{"compound": "intermetallic CaMg₅Cu₂", "space_group": "Immm", "method": "r2SCAN meta-GGA", "shear modulus [GPa]": 20.5, "modulus of elasticity [GPa]": 53.1, "Poisson coefficient": 0.30, "volumetric mass density [g/cm³]": 2.78, "modulus of hydrostatic compression [GPa]": 43.4, "elastic anisotropy (universal index)": 2.1}
{"compound": "lanthanum aluminum silicide La₃Al₂Si₃", "space_group": "Cmcm", "method": "r2SCAN meta-GGA", "plasma frequency [eV]": 2.13, "r.m.s. Fermi speed [×10⁵ m/s]": 3.14, "ρλ [×10⁻¹⁶ Ω m²]": 37.8, "minimum plasma frequency [eV]": 1.87, "plasma frequency along the direction where it is highest [eV]": 2.38, "ρ × λ (best axis) [×10⁻¹⁶ Ω m²]": 30.5}
{"compound": "BaPd₂GeSb", "space_group": "P4/nmm", "method": "r2SCAN meta-GGA", "E_f [eV atom⁻¹]": -0.78}
{"compound": "titanium gold silicide Ti₂AuSi₂", "space_group": "P4/mbm", "method": "r2SCAN meta-GGA", "spectral reflectance R(λ) at 450 nm [%]": 46, "spectral reflectance R(λ) at 550 nm [%]": 48, "spectral reflectance R(λ) at 633 nm [%]": 52, "spectral reflectance R(λ) at 650 nm [%]": 51}
{"compound": "Nb₄C₂BiS", "space_group": "P-6m2", "method": "r2SCAN meta-GGA", "6p orbital population per Bi atom (occupied states)": 3.3, "E_F-referenced center of mass of the occupied Bi 6p partial DOS [eV]": -3.81, "3p orbital population per S atom (occupied states)": 4.5, "E_F-referenced center of mass of the occupied S 3p partial DOS [eV]": -5.82}
{"compound": "Nb2IrB2", "space_group": "Immm", "method": "r2SCAN meta-GGA", "K_0 [GPa]": 294}
{"compound": "rubidium yttrium indium oxide Rb₄Y₃InO₈", "space_group": "R-3m", "method": "r2SCAN meta-GGA", "electron band mass [m_0]": 0.38}
{"compound": "laitakarite (Bi4Se3)", "space_group": "R-3m", "method": "r²SCAN+rVV10", "spectral reflectance R(λ) at 450 nm [%]": 58, "spectral reflectance R(λ) at 550 nm [%]": 52, "spectral reflectance R(λ) at 633 nm [%]": 49, "spectral reflectance R(λ) at 650 nm [%]": 49}